{"compound": "orthorhombic SrAg₂AlSi", "space_group": "Imm2", "method": "r2SCAN", "reflectivity at 450 nm [%]": 55, "reflectivity at 550 nm [%]": 44, "reflectivity at 633 nm [%]": 46, "reflectivity at 650 nm [%]": 47}
{"compound": "tetragonal AgAu₄Zn₃", "space_group": "I4/mmm", "method": "r2SCAN", "reflectivity at 450 nm [%]": 67, "reflectivity at 550 nm [%]": 75, "reflectivity at 633 nm [%]": 81, "reflectivity at 650 nm [%]": 82}
{"compound": "Ba2Pd6Sb", "space_group": "C2/m", "method": "r2SCAN", "reflectivity at 450 nm [%]": 42, "reflectivity at 550 nm [%]": 46, "reflectivity at 633 nm [%]": 47, "reflectivity at 650 nm [%]": 47}
{"compound": "monoclinic Ga₂Al", "space_group": "C2/m", "method": "r2SCAN", "reflectivity at 450 nm [%]": 89, "reflectivity at 550 nm [%]": 84, "reflectivity at 633 nm [%]": 85, "reflectivity at 650 nm [%]": 86}
{"compound": "tetragonal VW₇", "space_group": "P4/mmm", "method": "r2SCAN", "reflectivity at 450 nm [%]": 52, "reflectivity at 550 nm [%]": 54, "reflectivity at 633 nm [%]": 58, "reflectivity at 650 nm [%]": 59}
{"compound": "monoclinic Cu₂Ga₃", "space_group": "C2/c", "method": "r2SCAN", "reflectivity at 450 nm [%]": 74, "reflectivity at 550 nm [%]": 71, "reflectivity at 633 nm [%]": 72, "reflectivity at 650 nm [%]": 73}
{"compound": "tetragonal Sr₂Ir₄Ga₃Sn", "space_group": "P4̄m2", "method": "r2SCAN", "reflectivity at 450 nm [%]": 55, "reflectivity at 550 nm [%]": 61, "reflectivity at 633 nm [%]": 60, "reflectivity at 650 nm [%]": 60}
{"compound": "Sr2NiPd4Ga3", "space_group": "P-4m2", "method": "r2SCAN", "reflectivity at 450 nm [%]": 52, "reflectivity at 550 nm [%]": 60, "reflectivity at 633 nm [%]": 66, "reflectivity at 650 nm [%]": 67}
{"compound": "tetragonal La₂Ir₄InSi₃", "space_group": "P4̄m2", "method": "r2SCAN", "reflectivity at 450 nm [%]": 43, "reflectivity at 550 nm [%]": 50, "reflectivity at 633 nm [%]": 49, "reflectivity at 650 nm [%]": 50}
{"compound": "tetragonal Ni₂Pt₂SnSi", "space_group": "P4mm", "method": "r2SCAN", "reflectivity at 450 nm [%]": 45, "reflectivity at 550 nm [%]": 51, "reflectivity at 633 nm [%]": 55, "reflectivity at 650 nm [%]": 56}
{"compound": "Ta2MnCo", "space_group": "Fm-3m", "method": "r2SCAN", "reflectivity at 450 nm [%]": 55, "reflectivity at 550 nm [%]": 53, "reflectivity at 633 nm [%]": 50, "reflectivity at 650 nm [%]": 50}
{"compound": "tetragonal Fr₂TlBr₄", "space_group": "I4/mmm", "method": "r2SCAN+rVV10", "reflectivity at 450 nm [%]": 7, "reflectivity at 550 nm [%]": 11, "reflectivity at 633 nm [%]": 10, "reflectivity at 650 nm [%]": 10}